r²SCAN+rVV10 predicts that TiSi2(001) (Fddd) deposited on MgSiAs2(110) (I-42d) has a smallest cross-interface atomic separation of 2.37 angstrom and an interface dipole barrier of -0.689 eV.
r²SCAN+rVV10 predicts that K(110) (Im-3m) deposited on MgO2H2(0001) (P-3m1) has a smallest cross-interface atomic separation of 2.58 angstrom and an interface dipole barrier of 2.00 eV.
r²SCAN+rVV10 predicts that Ti(10-10) (P63/mmc) deposited on Ba4As2O(101) (I4/mmm), fit 4 has a smallest cross-interface atomic separation of 1.83 angstrom and an interface dipole barrier of 3.28 eV.
r²SCAN+rVV10 predicts that Ag(100) (Fm-3m) deposited on Si3Ge(210) (P-4m2) [diamond structure (310)] has a smallest cross-interface atomic separation of 2.52 angstrom and an interface dipole barrier of -0.537 eV.
r²SCAN+rVV10 gives Na(110) (Im-3m) deposited on ZnTe(110) (F-43m) a smallest cross-interface atomic separation of 3.01 angstrom and an interface dipole barrier of -1.80 eV.
r²SCAN+rVV10 gives Mg(10-10) (P63/mmc) deposited on Pd7Se4(110) (P21212) a smallest cross-interface atomic separation of 2.46 angstrom.
r²SCAN+rVV10 gives TmTl(110) (Pm-3m) deposited on GeSb2Te4(0001) (R-3m) a smallest cross-interface atomic separation of 2.96 angstrom and an interface dipole barrier of -0.306 eV.
r²SCAN+rVV10 predicts that Fm-3m Au(111) on P63/mmc BaAgSb(0001) has a smallest cross-interface atomic separation of 3.18 angstrom and an interface dipole barrier of 3.85 eV.
r²SCAN+rVV10 predicts that TiN(100) (Fm-3m) deposited on CaF2(110) (Fm-3m), fit 2 has a smallest cross-interface atomic separation of 2.16 angstrom and an interface dipole barrier of 1.30 eV.
r²SCAN+rVV10 gives Mo2B(001) (I4/mcm) deposited on MgSe(100) (Fm-3m) a smallest cross-interface atomic separation of 2.79 angstrom and an interface dipole barrier of 2.64 eV.
r²SCAN+rVV10 predicts that LaSe(100) (Fm-3m) deposited on CdZnTe2(100) (P-4m2) [zincblende (110)] has a smallest cross-interface atomic separation of 3.06 angstrom and an interface dipole barrier of -1.79 eV.
r²SCAN+rVV10 predicts that HfSi(001) (Pnma) deposited on ZnF2(100) (P42/mnm) has a smallest cross-interface atomic separation of 1.98 angstrom and an interface dipole barrier of -1.35 eV.
r²SCAN+rVV10 predicts that IrO2(100) (P42/mnm) deposited on GaSe(0001) (P63/mmc), fit 2 has a smallest cross-interface atomic separation of 2.59 angstrom and an interface dipole barrier of 1.59 eV.
r²SCAN+rVV10 predicts that Pt(111) (Fm-3m) deposited on AgYTe2(100) (P-421m), fit 3 has a smallest cross-interface atomic separation of 2.57 angstrom and an interface dipole barrier of 0.490 eV.
r²SCAN+rVV10 gives Fe2B(101) (I4/mcm) deposited on LiI(100) (Fm-3m) a smallest cross-interface atomic separation of 2.31 angstrom and an interface dipole barrier of 0.563 eV.
r²SCAN+rVV10 gives C(110) (Fd-3m) deposited on SrV2O6(001) (Pnma) a smallest cross-interface atomic separation of 1.42 angstrom.